Simulation summary

When LaBiOSe2(101) in No. 129 (thickness t = 7.9 Å) is calculated with PBEsol, the mean distance to the nearest neighbour is 2.518 Å, the distance between the film's outermost nuclei is 6.819 Å and the shortest distance between two atoms is 2.188 Å. When a (100) thin film of PdAg3 (ca. 10 Å thick, outermost palladium exchanged for nickel) is calculated with PBE, the mean distance to the nearest neighbour is 2.759 Å, the height between the outermost atoms is 8.227 Å and the distance from a replaced site to the nearest atom of the rest of the film is 2.645 Å.